Relaxed structures from a DFT study of these cases:
- F on N's site with added H near the interface of Si3N4 on the polar faces of GaN
- F on N's site near the interface of Si3N4 on the polar faces of GaN

They can include metastable forms and reference structures, such as a clean host or a free molecule. Learned potentials proposed many of the starting structures, and made any amorphous part.

A periodic cell (FGa75H22N145Si50, charge +1), relaxed in r2SCAN:
293
Lattice="11.4786 0 0 -0.4415 11.4701 0 -0.2932 -0.2245 23.9293" pbc="T T T"
H 7.236 10.265 0.035
N 10.154 1.221 0.441
N 0.021 6.622 0.543
N 9.177 4.394 0.679
N 6.137 4.956 0.736
N 1.679 0.423 0.838
N 6.994 1.944 0.795
N 3.834 2.704 0.829
N 0.749 3.553 0.828
N 3.022 5.758 0.816
N 2.165 8.851 0.835
N 10.535 9.626 0.782
N 4.297 11.078 0.786
N 8.295 7.35 0.933
N 5.258 8.065 0.891
N 7.411 10.383 1.023
Ga 8.737 2.489 1.238
Ga 0.395 1.67 1.346
Ga 4.733 6.218 1.317
Ga 1.773 7.02 1.344
Ga 10.129 7.831 1.34
Ga 9.228 10.965 1.306
Ga 6.524 0.258 1.443
Ga 3.366 0.895 1.441
Ga 5.688 3.152 1.384
Ga 2.567 4.069 1.438
Ga 10.943 4.866 1.407
Ga 7.84 5.549 1.442
Ga 0.835 10.176 1.38
Ga 3.912 9.33 1.49
Ga 6.991 8.599 1.568
N 0.35 1.732 3.327
N 8.793 2.5 3.264
N 5.651 3.228 3.35
N 10.962 4.83 3.332
N 4.792 6.222 3.269
N 1.691 7.085 3.342
N 10.097 7.844 3.312
N 9.216 10.929 3.292
N 6.531 0.179 3.406
N 3.469 0.933 3.395
N 2.554 3.979 3.381
N 7.87 5.544 3.371
N 3.922 9.334 3.439
N 0.816 10.116 3.363
N 6.971 8.59 3.5
Ga 7.015 1.983 3.948
Ga 3.005 5.775 3.939
Ga 5.199 7.971 3.915
Ga 1.676 0.449 3.979
Ga 10.089 1.236 3.979
Ga 3.894 2.726 4.006
Ga 0.79 3.5 3.982
Ga 9.208 4.262 3.973
Ga 6.1 4.992 3.978
Ga -0.055 6.596 4.003
Ga 8.349 7.322 4.008
Ga 2.117 8.852 4.011
Ga 10.528 9.645 3.967
Ga 7.457 10.426 4.006
Ga 4.342 11.159 4.056
H 5.006 7.3 5.447
N 10.111 1.267 5.945
N 7.02 1.985 5.923
N 0.792 3.517 5.941
N 9.212 4.296 5.927
N 6.136 4.978 5.931
N 2.966 5.774 5.916
N 10.531 9.656 5.935
N 1.68 0.471 5.961
N 3.892 2.787 5.961
N -0.056 6.593 5.954
N 8.344 7.355 5.959
N 2.141 8.887 5.969
N 7.535 10.5 5.956
N 4.314 11.278 5.998
F 5.441 8.94 6.322
Ga 6.569 0.225 6.608
Ga 3.415 1.049 6.627
Ga 0.379 1.755 6.628
Ga 8.766 2.512 6.584
Ga 5.679 3.211 6.587
Ga 2.539 4.017 6.598
Ga 10.976 4.798 6.588
Ga 7.878 5.554 6.567
Ga 4.733 6.115 6.557
Ga 1.719 7.089 6.598
Ga 10.14 7.88 6.608
Ga 0.786 10.174 6.628
Ga 9.276 10.982 6.618
Ga 7.302 8.771 6.688
Ga 3.708 9.638 6.725
N 8.762 2.511 8.536
N 5.666 3.253 8.536
N 10.995 4.805 8.539
N 7.884 5.581 8.497
N 4.798 6.326 8.473
N 1.722 7.109 8.533
N 6.551 0.207 8.567
N 3.442 0.994 8.581
N 0.395 1.748 8.599
N 2.579 4.041 8.554
N 10.12 7.919 8.553
N 7.045 8.652 8.561
N 3.869 9.399 8.591
N 0.818 10.166 8.595
N 9.23 10.933 8.577
Ga 9.21 4.311 9.133
Ga 6.135 5.035 9.149
Ga -0.047 6.609 9.147
Ga 5.245 8.116 9.109
Ga 10.095 1.252 9.211
Ga 6.998 2 9.195
Ga 3.897 2.776 9.229
Ga 3.016 5.823 9.193
Ga 8.362 7.35 9.156
Ga 7.463 10.441 9.23
Ga 4.323 11.191 9.217
Ga 1.707 0.463 9.298
Ga 0.836 3.533 9.253
Ga 2.114 8.872 9.26
Ga 10.549 9.698 9.305
N 5.251 8.062 11.046
N 10.067 1.256 11.144
N 9.201 4.352 11.052
N 6.142 5.003 11.093
N 3.016 5.818 11.132
N -0.052 6.646 11.06
N 8.356 7.385 11.054
N 4.281 11.114 11.134
N 6.996 1.977 11.157
N 3.899 2.772 11.175
N 0.832 3.542 11.242
N 2.147 8.843 11.196
N 7.437 10.413 11.178
N 1.72 0.439 11.271
N 10.558 9.756 11.328
Ga 6.482 0.176 11.736
Ga 8.778 2.578 11.706
Ga 10.962 4.879 11.663
Ga 7.873 5.63 11.727
Ga 4.804 6.269 11.704
Ga 10.103 7.909 11.749
Ga 7.002 8.598 11.706
Ga 5.67 3.233 11.782
Ga 1.681 7.057 11.827
Ga 3.939 9.293 11.756
Ga 3.486 0.982 11.884
Ga 0.355 1.726 11.863
Ga 2.609 4.068 11.929
Ga 9.135 11.017 11.899
Ga 0.933 10.117 12.033
H 0.213 1.523 13.396
H 3.739 1.129 13.456
N 6.106 0.003 13.558
N 8.948 2.955 13.554
N 10.796 5.204 13.589
N 8.082 5.778 13.637
N 5.018 6.107 13.595
N 10.003 7.823 13.638
N 6.986 8.284 13.589
N 1.407 7.125 13.742
N 4.065 8.684 13.738
N 2.957 4.282 13.797
N 9.034 -0.006 13.939
N 5.587 3.14 13.864
H -0.014 4.536 14.009
N 1.57 9.815 13.962
H 6.559 3.391 14.088
Si 9.152 4.576 14.09
H 4.269 9.62 14.126
Si 8.404 7.422 14.153
Si 5.5 7.612 14.197
Si -0.213 6.837 14.274
Si 4.562 4.653 14.357
H 0.452 2.656 14.453
Si 2.388 8.335 14.484
H 9.33 10.968 14.495
Si 5.609 1.333 14.591
Si 6.966 11.173 14.627
Si 8.841 1.718 14.718
N 0.555 3.401 15.146
N 7.265 1.374 15.288
Si 2.179 3.904 15.266
Si 0.895 10.593 15.257
N 1.521 0.8 15.504
N 10.67 10.638 15.679
N 3.372 2.732 15.841
N 9.209 4.325 15.753
N 4.659 0.453 15.904
N 10.104 1.834 15.91
N 5.696 7.644 15.905
N 8.47 7.856 15.858
N 6.592 10.167 15.928
N -0.383 6.785 16.019
N 4.713 4.828 16.086
Si 10.621 3.456 16.174
N 2.808 8.036 16.168
Si -0.1 0.798 16.286
Si 3.022 1.171 16.276
H 9.047 5.11 16.371
N 1.956 5.251 16.396
Si 7.04 8.581 16.446
Si 9.806 7.578 16.901
Si 4.378 7.92 16.903
N 1.289 10.019 16.896
Si 5.272 10.855 16.921
Si 4.541 3.333 16.98
H 6.431 2.057 17.071
Si 3.45 5.386 17.203
Si 0.504 5.745 17.156
Si -0.364 10.188 17.301
N 4.249 9.569 17.532
N 11.081 4.201 17.615
Si 2.512 9.16 17.605
N 5.696 2.351 17.72
H 6.809 6.037 17.835
N 2.591 1.343 17.923
N 10.303 8.906 17.944
N -0.143 0.306 18.006
N 9.397 6.425 18.088
N 4.066 6.689 18.102
N 6.855 0.108 18.174
N 3.497 3.991 18.196
N 7.086 8.756 18.157
H 2.046 0.601 18.334
H 8.745 2.127 18.647
N 0.605 6.738 18.593
Si 7.926 5.979 18.791
Si 2.67 2.72 18.932
Si 7.372 10.348 18.886
Si 10.062 3.874 19.049
N 9.643 2.193 19.119
Si 5.912 1.258 19.151
N 8.354 4.411 19.325
N 2.109 8.839 19.338
Si 10.361 0.672 19.418
Si 10.565 6.501 19.374
N 8.978 10.66 19.507
Si 10.11 9.284 19.648
Si 6.502 8.111 19.721
Si 4.277 6.264 19.825
Si 1.606 7.256 19.944
N 4.977 -0.084 19.955
N 1.297 3.015 19.962
N 3.811 2.283 20.117
N 10.925 4.965 20.077
N 5.43 4.887 20.166
N 7.497 6.845 20.248
N 2.566 5.847 20.274
N 9.896 7.759 20.322
N 4.894 7.909 20.276
N 6.64 9.739 20.323
N 6.4 2.456 20.366
Si 7.117 4.018 20.423
N 2.141 0.305 20.507
Si 1.123 4.641 20.609
N -0.029 9.875 20.604
Si 1.716 10.05 20.586
Si 4.895 3.351 20.746
Si 3.775 0.724 20.793
Si 4.779 9.718 20.806
Si 1.129 1.584 21.049
N 10.987 0.923 21.134
H -0.388 10.69 21.118
Si 8.69 7.358 21.472
H 0.163 8.222 21.524
N 0.703 7.357 21.566
N 3.134 9.859 21.683
Si 7.258 10.078 21.922
N 8.36 0.268 22.149
N 7.368 4.282 22.161
N 0.768 4.816 22.32
N 8.198 8.727 22.334
N 4.516 3.622 22.405
N 9.542 6.013 22.365
N 5.528 10.127 22.414
H 7.559 0.811 22.493
N 4.075 0.923 22.473
Si 9.8 1.245 22.489
N 1.671 2.287 22.535
N 10.116 3.019 22.516
H 5.5 6.107 22.558
Si -0.167 6.226 22.642
Si 8.968 4.382 22.827
Si 5.795 4.703 22.915
Si 3.425 2.393 23.034
Si 0.374 3.338 23.033
Si 4.047 10.811 22.957
H 1.937 8.634 23.742
H 10.173 9.385 23.689
H 5.02 7.941 23.803
H 7.945 7.3 23.853

A periodic cell (FGa75H22N145Si50, net moment 1 μB), relaxed in r2SCAN:
293
Lattice="11.4786 0 0 -0.4415 11.4701 0 -0.2932 -0.2245 23.9293" pbc="T T T"
H 7.216 10.265 0.02
N 10.141 1.236 0.427
N 0.016 6.633 0.532
N 9.166 4.411 0.677
N 4.283 11.118 0.746
N 1.662 0.442 0.811
N 6.975 1.971 0.781
N 3.82 2.726 0.822
N 0.746 3.573 0.826
N 6.115 4.989 0.762
N 2.118 8.859 0.767
N 10.506 9.639 0.759
N 3.046 5.785 0.871
N 8.278 7.364 0.932
N 5.243 8.087 0.882
N 7.391 10.399 1.006
Ga 8.721 2.502 1.238
Ga 0.379 1.685 1.343
Ga 1.763 7.037 1.346
Ga 10.118 7.843 1.335
Ga 0.806 10.193 1.348
Ga 9.208 10.979 1.3
Ga 6.509 0.279 1.425
Ga 3.345 0.916 1.428
Ga 5.673 3.173 1.395
Ga 10.933 4.88 1.411
Ga 4.74 6.267 1.405
Ga 3.863 9.362 1.387
Ga 2.564 4.09 1.455
Ga 7.832 5.562 1.458
Ga 6.975 8.617 1.57
N 0.333 1.749 3.32
N 8.777 2.508 3.257
N 10.951 4.836 3.331
N 1.679 7.099 3.335
N 10.087 7.85 3.299
N 3.825 9.426 3.289
N 0.773 10.139 3.327
N 9.19 10.939 3.285
N 6.51 0.196 3.383
N 3.441 0.973 3.379
N 5.636 3.265 3.356
N 2.554 4.015 3.4
N 7.859 5.552 3.382
N 4.802 6.341 3.412
N 6.952 8.608 3.497
Ga 7 1.994 3.946
Ga 5.128 8.157 3.918
Ga 1.655 0.459 3.967
Ga 10.072 1.24 3.975
Ga 3.883 2.746 4.016
Ga 0.785 3.512 3.986
Ga 9.2 4.263 3.979
Ga 6.095 5.024 4.021
Ga 3.005 5.815 3.969
Ga -0.064 6.602 4.002
Ga 8.343 7.329 4.018
Ga 2.074 8.883 3.978
Ga 10.502 9.651 3.962
Ga 7.433 10.434 3.995
Ga 4.309 11.185 4.008
H 4.591 8.63 5.444
N 1.672 0.462 5.945
N 10.09 1.22 5.943
N 7.023 1.93 5.92
N 0.805 3.504 5.944
N 9.224 4.255 5.932
N 3.043 5.808 5.944
N 2.048 8.889 5.938
N 10.506 9.645 5.928
N 3.895 2.752 5.972
N 6.155 4.911 5.959
N -0.018 6.556 5.95
N 8.457 7.297 5.954
N 7.445 10.39 5.954
N 4.317 11.216 5.964
F 5.852 7.498 6.351
Ga 6.548 0.177 6.605
Ga 3.414 0.994 6.618
Ga 0.369 1.732 6.622
Ga 8.763 2.479 6.588
Ga 5.692 3.147 6.597
Ga 2.55 4.003 6.605
Ga 10.982 4.778 6.593
Ga 7.903 5.525 6.574
Ga 1.732 7.088 6.598
Ga 10.191 7.853 6.604
Ga 3.743 9.498 6.569
Ga 0.763 10.174 6.62
Ga 9.226 10.931 6.614
Ga 4.768 5.964 6.713
Ga 7.336 8.647 6.69
N 8.761 2.483 8.542
N 5.671 3.208 8.55
N 10.999 4.781 8.546
N 7.884 5.552 8.511
N 1.733 7.075 8.536
N 3.915 9.328 8.479
N 6.554 0.172 8.562
N 3.448 0.951 8.573
N 0.391 1.719 8.596
N 2.578 4.004 8.563
N 4.787 6.232 8.592
N 10.132 7.892 8.554
N 7.047 8.626 8.565
N 0.826 10.142 8.589
N 9.223 10.902 8.574
Ga 9.216 4.283 9.137
Ga 5.257 8.055 9.106
Ga 10.093 1.221 9.208
Ga 7.001 1.957 9.202
Ga 3.9 2.733 9.228
Ga 6.156 4.973 9.197
Ga 2.999 5.777 9.234
Ga -0.039 6.586 9.15
Ga 8.373 7.322 9.158
Ga 2.141 8.846 9.215
Ga 7.462 10.406 9.227
Ga 4.326 11.125 9.167
Ga 1.708 0.436 9.291
Ga 0.832 3.499 9.253
Ga 10.557 9.671 9.297
N 5.255 8.032 11.049
N 10.07 1.232 11.147
N 9.205 4.329 11.061
N 6.154 4.965 11.133
N -0.049 6.623 11.067
N 8.359 7.359 11.059
N 4.283 11.073 11.102
N 6.999 1.945 11.167
N 3.901 2.744 11.181
N 0.833 3.515 11.249
N 3.008 5.788 11.165
N 2.159 8.821 11.17
N 7.44 10.386 11.18
N 1.725 0.42 11.273
N 10.566 9.734 11.326
Ga 6.479 0.142 11.724
Ga 8.78 2.553 11.71
Ga 10.967 4.856 11.665
Ga 7.881 5.607 11.738
Ga 4.805 6.24 11.705
Ga 10.107 7.891 11.744
Ga 7.005 8.574 11.703
Ga 3.943 9.263 11.746
Ga 5.673 3.199 11.794
Ga 1.681 7.043 11.827
Ga 3.498 0.949 11.865
Ga 0.356 1.7 11.864
Ga 2.605 4.036 11.937
Ga 9.14 10.991 11.893
Ga 0.939 10.095 12.014
H 3.791 1.111 13.449
H 0.211 1.52 13.402
N 6.097 -0.018 13.552
N 8.946 2.945 13.561
N 10.795 5.194 13.597
N 8.084 5.768 13.649
N 5.015 6.094 13.601
N 10.001 7.814 13.638
N 6.984 8.271 13.592
N 1.404 7.123 13.746
N 4.065 8.669 13.739
N 2.949 4.27 13.806
N 5.577 3.127 13.873
N 9.024 -0.011 13.951
H -0.013 4.529 14.016
N 1.579 9.809 13.961
H 6.548 3.373 14.099
Si 9.152 4.565 14.095
H 4.271 9.61 14.114
Si 8.403 7.414 14.154
Si 5.499 7.6 14.197
Si -0.215 6.831 14.273
Si 4.556 4.643 14.358
H 0.445 2.652 14.458
Si 2.389 8.33 14.484
H 9.321 10.96 14.5
Si 5.583 1.317 14.574
Si 6.956 11.168 14.624
Si 8.829 1.707 14.721
N 0.55 3.389 15.161
N 7.246 1.366 15.28
Si 2.173 3.898 15.272
Si 0.898 10.59 15.25
N 1.52 0.798 15.501
N 10.672 10.635 15.675
N 3.367 2.731 15.849
N 9.202 4.318 15.761
N 4.649 0.447 15.907
N 10.093 1.828 15.916
N 5.694 7.639 15.908
N 8.469 7.858 15.858
N 6.584 10.165 15.929
N -0.388 6.784 16.021
N 4.708 4.829 16.087
Si 10.613 3.45 16.183
N 2.807 8.035 16.171
Si -0.103 0.797 16.278
Si 3.017 1.169 16.28
H 9.047 5.111 16.37
N 1.95 5.251 16.398
Si 7.037 8.581 16.443
Si 9.804 7.581 16.9
Si 4.377 7.921 16.903
N 1.291 10.023 16.895
Si 5.268 10.857 16.92
Si 4.536 3.338 16.98
H 6.418 2.054 17.054
Si 3.446 5.392 17.199
Si 0.498 5.746 17.157
Si -0.362 10.191 17.297
N 4.249 9.569 17.535
N 11.073 4.205 17.619
Si 2.511 9.161 17.602
N 5.696 2.357 17.714
H 6.807 6.04 17.835
N 2.581 1.351 17.924
N 10.303 8.911 17.941
N -0.145 0.309 18
N 9.392 6.432 18.09
N 4.062 6.694 18.101
N 6.855 0.116 18.168
N 3.493 4.001 18.194
N 7.085 8.761 18.153
H 2.031 0.613 18.338
H 8.743 2.135 18.629
N 0.601 6.743 18.592
Si 7.921 5.988 18.794
Si 2.66 2.734 18.928
Si 7.37 10.356 18.877
Si 5.917 1.272 19.144
N 9.636 2.201 19.112
Si 10.056 3.883 19.054
N 8.349 4.422 19.336
N 2.102 8.847 19.334
Si 10.357 0.682 19.412
Si 10.56 6.511 19.375
N 8.975 10.668 19.5
Si 10.106 9.294 19.643
Si 6.497 8.123 19.718
Si 4.272 6.275 19.824
N 4.97 -0.061 19.938
Si 1.601 7.267 19.942
N 1.284 3.029 19.954
N 3.798 2.309 20.115
N 10.919 4.976 20.079
N 5.424 4.902 20.163
N 7.491 6.858 20.247
N 2.562 5.859 20.273
N 9.891 7.771 20.319
N 4.889 7.923 20.271
N 6.633 9.754 20.312
N 6.39 2.473 20.365
Si 7.107 4.036 20.434
N 2.133 0.322 20.496
Si 1.118 4.654 20.609
N -0.033 9.888 20.598
Si 1.711 10.067 20.576
Si 4.886 3.37 20.748
Si 3.766 0.748 20.777
Si 4.774 9.739 20.793
Si 1.119 1.6 21.044
N 10.98 0.938 21.125
H -0.393 10.702 21.114
Si 8.683 7.373 21.47
H 0.16 8.236 21.519
N 0.698 7.37 21.56
N 3.132 9.885 21.664
Si 7.251 10.1 21.911
N 8.352 0.29 22.133
N 7.351 4.304 22.172
N 0.766 4.833 22.319
N 8.19 8.748 22.32
N 4.505 3.648 22.405
N 9.534 6.029 22.36
N 5.521 10.156 22.394
H 7.551 0.83 22.483
N 4.069 0.955 22.451
Si 9.793 1.261 22.488
N 1.663 2.307 22.525
N 10.108 3.038 22.511
H 5.488 6.129 22.561
Si -0.175 6.24 22.642
Si 8.956 4.399 22.832
Si 5.775 4.729 22.937
Si 4.043 10.847 22.933
Si 3.414 2.417 23.03
Si 0.367 3.355 23.034
H 1.846 8.611 23.673
H 10.127 9.393 23.667
H 5.024 7.89 23.791
H 7.922 7.301 23.851

A periodic cell (FGa75H22N145Si50, net moment 1 μB), relaxed in r2SCAN:
293
Lattice="11.4786 0 0 -0.4415 11.4701 0 -0.2932 -0.2245 23.9293" pbc="T T T"
H 7.252 10.355 0.002
N 10.163 1.227 0.427
N 0.031 6.628 0.533
N 9.181 4.4 0.673
N 6.14 4.962 0.735
N 1.683 0.425 0.828
N 6.995 1.958 0.778
N 3.835 2.712 0.824
N 0.753 3.56 0.825
N 3.028 5.764 0.81
N 2.163 8.854 0.818
N 10.54 9.63 0.777
N 4.301 11.093 0.772
N 8.313 7.343 0.908
N 5.262 8.072 0.875
N 7.424 10.416 0.994
Ga 8.74 2.494 1.239
Ga 0.4 1.674 1.346
Ga 4.737 6.218 1.319
Ga 1.778 7.025 1.347
Ga 10.141 7.834 1.344
Ga 9.243 10.977 1.305
Ga 6.528 0.276 1.44
Ga 3.365 0.903 1.442
Ga 5.691 3.157 1.389
Ga 2.57 4.077 1.442
Ga 10.945 4.873 1.41
Ga 0.839 10.18 1.384
Ga 7.845 5.553 1.45
Ga 7.025 8.622 1.495
Ga 3.906 9.347 1.459
N 0.356 1.737 3.324
N 8.796 2.507 3.259
N 5.652 3.236 3.349
N 10.965 4.835 3.332
N 4.798 6.242 3.284
N 1.698 7.091 3.341
N 10.102 7.847 3.31
N 9.228 10.937 3.285
N 6.534 0.191 3.392
N 3.469 0.943 3.39
N 2.561 3.991 3.385
N 7.867 5.552 3.375
N 7.008 8.615 3.423
N 3.923 9.357 3.409
N 0.827 10.116 3.362
Ga 5.235 8.02 3.749
Ga 3.012 5.789 3.948
Ga 1.679 0.451 3.985
Ga 10.093 1.241 3.982
Ga 7.021 1.991 3.951
Ga 3.896 2.731 4.014
Ga 0.793 3.505 3.985
Ga 9.211 4.269 3.978
Ga 6.103 4.997 3.996
Ga -0.051 6.603 4.01
Ga 8.348 7.335 4.014
Ga 2.131 8.856 4.024
Ga 10.537 9.647 3.973
Ga 7.466 10.436 3.986
Ga 4.347 11.175 4.052
F 5.405 7.436 5.575
N 10.103 1.245 5.947
N 7.031 1.971 5.921
N 0.793 3.513 5.944
N 9.216 4.294 5.932
N 6.14 4.934 5.948
N 2.996 5.79 5.923
N 10.548 9.651 5.937
N 7.502 10.465 5.936
N 1.682 0.466 5.96
N 3.892 2.774 5.969
N -0.053 6.601 5.961
N 8.311 7.372 5.965
N 2.2 8.888 5.98
N 4.323 11.277 5.987
Ga 6.57 0.218 6.601
Ga 3.415 1.025 6.632
Ga 0.374 1.74 6.629
Ga 8.773 2.506 6.586
Ga 5.688 3.173 6.598
Ga 2.536 4.008 6.601
Ga 10.979 4.803 6.592
Ga 7.878 5.557 6.568
Ga 1.727 7.103 6.605
Ga 10.109 7.885 6.606
H 5.423 9.124 6.586
Ga 0.82 10.162 6.631
Ga 9.256 10.944 6.612
Ga 4.729 5.988 6.651
Ga 7.113 8.737 6.653
Ga 3.853 9.564 6.713
N 8.759 2.503 8.541
N 5.665 3.238 8.55
N 10.994 4.799 8.545
N 7.879 5.571 8.504
N 4.792 6.302 8.527
N 1.72 7.102 8.543
N 6.546 0.195 8.565
N 3.439 0.987 8.588
N 0.39 1.738 8.604
N 2.576 4.033 8.561
N 10.11 7.911 8.554
N 7.017 8.63 8.562
N 3.861 9.39 8.621
N 0.815 10.161 8.602
N 9.217 10.92 8.573
Ga 9.209 4.303 9.133
Ga -0.054 6.607 9.146
Ga 8.35 7.346 9.145
Ga 5.23 8.108 9.14
Ga 10.089 1.238 9.207
Ga 6.998 1.982 9.2
Ga 3.894 2.765 9.235
Ga 6.144 5.014 9.175
Ga 3 5.812 9.217
Ga 7.453 10.42 9.217
Ga 4.316 11.179 9.218
Ga 1.704 0.455 9.303
Ga 0.83 3.522 9.254
Ga 2.11 8.869 9.262
Ga 10.544 9.688 9.297
N 10.065 1.247 11.146
N 9.199 4.345 11.057
N 6.143 4.991 11.115
N -0.056 6.64 11.065
N 8.35 7.377 11.053
N 5.246 8.05 11.074
N 4.277 11.109 11.142
N 6.995 1.965 11.166
N 3.898 2.766 11.186
N 0.83 3.534 11.249
N 3.008 5.809 11.152
N 2.142 8.836 11.206
N 7.433 10.401 11.174
N 1.722 0.436 11.29
N 10.557 9.749 11.33
Ga 6.482 0.162 11.735
Ga 8.777 2.569 11.707
Ga 10.961 4.873 11.661
Ga 7.874 5.625 11.729
Ga 4.799 6.258 11.714
Ga 10.098 7.905 11.743
Ga 7.001 8.59 11.71
Ga 5.671 3.223 11.789
Ga 1.674 7.054 11.832
Ga 3.933 9.288 11.762
Ga 3.491 0.978 11.889
Ga 0.35 1.719 11.866
Ga 2.603 4.058 11.935
Ga 9.133 11.005 11.89
Ga 0.927 10.111 12.033
H 0.198 1.535 13.403
H 3.804 1.146 13.473
N 6.103 -0.015 13.559
N 8.943 2.951 13.56
N 10.793 5.199 13.593
N 8.081 5.775 13.644
N 5.014 6.101 13.606
N 10 7.819 13.638
N 6.984 8.278 13.598
N 2.954 4.274 13.805
N 1.404 7.121 13.752
N 4.063 8.676 13.752
N 5.582 3.136 13.871
N 9.023 -0.005 13.951
H -0.015 4.533 14.009
N 1.576 9.809 13.972
H 6.554 3.38 14.099
Si 9.15 4.572 14.091
H 4.267 9.614 14.134
Si 8.403 7.418 14.154
Si 5.498 7.607 14.201
Si -0.216 6.834 14.273
Si 4.561 4.646 14.36
H 0.447 2.655 14.451
Si 2.387 8.33 14.491
H 9.322 10.967 14.497
Si 5.58 1.319 14.574
Si 6.958 11.174 14.631
Si 8.828 1.714 14.721
N 0.553 3.394 15.153
N 7.246 1.372 15.285
Si 2.176 3.898 15.27
Si 0.897 10.59 15.26
N 1.518 0.799 15.504
N 10.671 10.634 15.681
N 3.369 2.727 15.848
N 9.205 4.323 15.757
N 4.649 0.441 15.909
N 10.095 1.831 15.915
N 5.696 7.638 15.912
N 8.471 7.855 15.86
N 6.587 10.164 15.932
N -0.385 6.783 16.02
N 4.713 4.823 16.09
Si 10.616 3.453 16.176
N 2.806 8.032 16.178
Si -0.105 0.797 16.282
Si 3.018 1.165 16.28
H 9.05 5.113 16.37
N 1.955 5.247 16.399
Si 7.04 8.579 16.445
Si 9.808 7.579 16.901
Si 4.378 7.917 16.907
N 1.292 10.023 16.903
Si 5.268 10.852 16.921
Si 4.54 3.33 16.98
H 6.421 2.046 17.056
Si 3.451 5.383 17.203
Si 0.503 5.744 17.155
Si -0.362 10.19 17.303
N 4.25 9.564 17.538
N 11.078 4.2 17.615
Si 2.512 9.158 17.607
N 5.696 2.346 17.715
H 6.812 6.037 17.831
N 2.587 1.341 17.926
N 10.307 8.907 17.944
N -0.145 0.308 18.004
N 9.399 6.426 18.088
N 4.067 6.685 18.104
N 6.858 0.107 18.172
N 3.498 3.99 18.197
N 7.089 8.754 18.155
H 2.04 0.602 18.338
H 8.749 2.127 18.631
N 0.608 6.737 18.591
Si 7.927 5.98 18.789
Si 2.668 2.721 18.931
Si 7.374 10.348 18.88
Si 10.062 3.875 19.048
Si 5.917 1.259 19.145
N 9.641 2.194 19.117
N 8.355 4.412 19.322
N 2.11 8.838 19.339
Si 10.361 0.675 19.416
Si 10.568 6.501 19.372
N 8.98 10.66 19.504
Si 10.112 9.286 19.647
Si 6.504 8.112 19.719
Si 4.279 6.263 19.825
N 4.977 -0.079 19.947
Si 1.608 7.256 19.943
N 1.294 3.016 19.957
N 3.808 2.289 20.116
N 10.926 4.966 20.074
N 5.432 4.888 20.16
N 7.5 6.846 20.245
N 2.568 5.847 20.272
N 9.901 7.76 20.318
N 4.896 7.91 20.275
N 6.639 9.742 20.315
N 6.4 2.458 20.361
Si 7.118 4.019 20.422
N 2.142 0.307 20.504
Si 1.123 4.641 20.608
N -0.028 9.877 20.602
Si 1.717 10.052 20.584
Si 4.896 3.354 20.743
Si 3.775 0.729 20.788
Si 4.781 9.724 20.8
Si 1.129 1.587 21.046
N 10.989 0.926 21.126
H -0.386 10.694 21.115
Si 8.694 7.36 21.467
H 0.168 8.223 21.52
N 0.708 7.358 21.559
N 3.138 9.865 21.676
Si 7.262 10.083 21.911
N 8.362 0.274 22.136
N 7.371 4.284 22.157
N 0.771 4.819 22.315
N 8.203 8.734 22.318
N 4.518 3.627 22.4
N 9.546 6.016 22.356
N 5.53 10.136 22.403
H 7.562 0.816 22.486
N 4.078 0.932 22.464
Si 9.805 1.248 22.489
N 1.674 2.292 22.529
N 10.12 3.024 22.507
H 5.505 6.106 22.55
Si -0.162 6.229 22.642
Si 8.972 4.385 22.825
Si 5.799 4.704 22.917
Si 4.051 10.822 22.95
Si 3.426 2.399 23.032
Si 0.376 3.342 23.033
H 1.922 8.632 23.725
H 10.184 9.389 23.684
H 7.982 7.255 23.823
H 5.003 7.927 23.784
